First-principles data

With r²SCAN, we obtain for indium arsenide [F-43m, #216] (under uniaxial tension along [100], all other stress components relaxed) a bond distance r_In–As (bond with the largest elongation, ε_tensile = 12.5%) of 2.699 Å, a bond distance r_In–As (bond with the largest elongation, ε_tensile = 15%) of 2.714 Å, a bond distance r_In–As (bond with the largest elongation, ε_tensile = 17.5%) of 2.731 Å, a bond distance r_In–As (bond with the largest elongation, ε_tensile = 20%) of 2.750 Å, a bond distance r_In–As (bond with the largest elongation, ε_tensile = 22.5%) of 2.768 Å and a bond distance r_In–As (bond with the largest elongation, ε_tensile = 25%) of 2.787 Å.